HSE06 on r²SCAN geometries run on amorphous InGaZnO4 generated with a cooling rate of 3 K/ps, O atom (bonded to 1 In, 1 Ga and 1 Zn at 1.83 to 2.06 Å), no defects, quench #5 (remark: such values missed their lab check; a learned potential made the glass) finished: C_Q (e²qQ/h) of ¹⁷O = 5.29 MHz